[HSE06 hybrid DFT] HgZn4S3Te2 (R3m), (11-20) surface, 6.1 Å film: ionization potential = 6.15 eV
[r2SCAN meta-GGA] InGa2P3 (C2/m), (100) surface, 11.9 Å film: ionization potential = 4.80 eV
[rVV10] PtSSe (P3̄m1), free-standing 2D crystal, number of layers: 4: ionization potential = 4.64 eV
[HSE06+D3] beta-copper iodide (P3̄m1), free-standing 2D crystal, number of layers: 2: ionization potential = 5.63 eV [measured: CuI (F-43m): ionisation energy = 6 eV (photoemission threshold)]
[r2SCAN+rVV10] (100)-oriented KMoPO₅Cl surface (P4/nmm), film thickness 12.9 Å: ionization potential = 5.88 eV
[GGA-PBEsol] (112̄0)-oriented MgBiO₃ surface (R3̄), film thickness 11.1 Å: ionization potential = 5.89 eV
[GGA-PBEsol] (101̄0)-oriented InNiF₆ surface (R3̄), film thickness 7.3 Å: ionization potential = 8.33 eV
[GGA-PBEsol] (100)-oriented Rb₂MnHgCl₆ surface (Fm3̄m), film thickness 7.2 Å (remark: not the ground state): ionization potential = 6.16 eV
[HSE06@PBE] (010)-oriented NaMoO₃F surface (P2₁/m), film thickness 7.4 Å: ionization potential = 9.35 eV
[r2SCAN+rVV10] Sn₂PtS₆ (C2/m), free-standing 2D crystal, 1-layer slab: ionization potential = 6.63 eV
[r2SCAN meta-GGA] geikielite (magnesium titanate) (R3̄), (101̄1) slab, film thickness 4.2 Å: ionization potential = 5.61 eV
[r2SCAN+rVV10] Li₂ZnGeO₄ (lithium zinc germanate) (Pmn2₁), (110) slab, film thickness 8.2 Å: ionization potential = 6.30 eV
[WC] BiSbSeTe₂, P_{Sb} in a sheet, 1/7 substitution (remark: doubtful): ionization potential = 5.03 eV
[r2SCAN+rVV10] In5AsSb4 (Imm2), (010) surface, 11.4 Å film: ionization potential = 4.81 eV
[AM05] Ba2SrS3 (P-3m1), (10-10) surface, 11.4 Å film: ionization potential = 3.11 eV
[vdW-DF-cx] (010)-oriented MgCdSSe surface (Cm), film thickness 10.4 Å: ionization potential = 6.10 eV